Simulation summary

DFT (PBEsol) run on CuAl2 [I4/mcm], Sb(Cu) defect (remark: not checked against measurements) finished: formation energy relative to that of Sb's most stable site (extreme Cu-rich limit, where a native defect costs no energy) = 2.06 eV, formation energy relative to that of Sb's most stable site (extreme Al-rich limit, where a native defect costs no energy) = 0.73 eV, formation energy relative to that of Sb's most stable site (chemical potentials midway between their two extremes) = 1.40 eV